r²SCAN predicts that strontiofluorite (F2Sr) has a volumetric mass density of 4.30 g cm⁻³, an E_hull (compound itself excluded from the hull) of -872 meV/atom and a cohesive energy per atom of 5.42 eV atom⁻¹. Experiment gives F2Sr (Fm-3m) a density of 4.24 g/cm³ (theoretical full density) and a cohesive energy of 368.3 kcal/mol.